| Crystal | Symmetry | Case | Method | Remark | Highest Γ-point phonon frequency [cm⁻¹] |
|---|---|---|---|---|---|
| Pt4CoFeTa2 | Cmmm | on the lattice of Ta2FeCoNi4 | PET-OMat-S (machine-learned potential) | without LO-TO splitting | 323 |
| AgCu | Pmmn | - | PET-OMat-S (machine-learned potential) | without LO-TO splitting | 195 |
| HgAg2GeS4 | I-42m | -1% biaxial strain in the (001) plane | PET-OMAD-S (machine-learned potential) | without LO-TO splitting | 366 |
| YEu4Ba | P4/mmm | - | DFT-HSE06 | doubtful: it relaxed to a cell whose proportions differ from the given one's by over 8%; without LO-TO splitting | 115 |
| Bi2PdLa | P4/nmm | - | PET-OMat-S (machine-learned potential) | without LO-TO splitting | 125 |
| Ni2PtSi4 | R-3m | at 6 GPa | DFT-r2SCAN | without LO-TO splitting | 408 |
| Pb4CdSSe4 | I-4m2 | on the lattice of CdHg4SSe4 | DFT-PBEsol | without LO-TO splitting | 273 |
| BiCdMgLi2Sb | Pmm2 | - | DFT-r2SCAN | without LO-TO splitting | 313 |
| CaNiCN | P4/nmm | - | DFT-PBEsol | without LO-TO splitting | 1350 |
| TlRbCs2Cl4 | I4/mmm | +2% uniaxial strain along [001] | DFT-PBEsol | without LO-TO splitting | 136 |
| In5As3SO2 | Pmm2 | +0.8% uniaxial strain along [100] | DFT-PBEsol | without LO-TO splitting | 498 |
| NbNaO3 | P4mm | - | DFT-PBEsol | without LO-TO splitting | 644 |